Computed values

DD-PBE0 run on GeO2 (space group P21/c) finished: calculated band gap = 6.6 eV; vs lab value: GeO2 (rutile, P42/mnm): band gap 4.68 eV
LDA+U run on Cs3TaO4 (space group Imm2) finished: mean electron mass = 0.49 m_e
PET-OMAD-S+D3(BJ) (machine-learned potential) run on tetradymite-type Sb₂SeTe₂, -3% biaxial strain in the (11-20) plane finished: energy relative to the unstrained cell = 13.15 meV/atom, mean in-plane stress, positive in tension = -2.732 GPa
DFT-HSE06 run on Cu₃FeS₂Se₂ (space group Cmm2) finished: energy of formation = -0.3 eV/atom
N12 run on Ba₅CdGa₅ (space group P6̄m2) finished: density of states within about 0.4 eV of the Fermi level = 0.636 states/eV per atom
DFT-r2SCAN run on LaNiO3 (space group R-3c), +3% biaxial strain in the (0001) plane finished: density of states within about 0.2 eV of the Fermi level = 0.336 states/eV per atom, energy relative to the unstrained cell = 19.42 meV/atom, mean in-plane stress, positive in tension = 9.030 GPa
DFT-r2SCAN run on Ge₃La₃Ru₂ (space group C2/m), +2% biaxial strain in the (010) plane finished: volume = 24 Å³/atom
DFT-PBEsol run on Cu₂Ga₂Sr (space group P4/nmm) (remark: without LO-TO splitting) finished: top optical phonon = 206 cm-1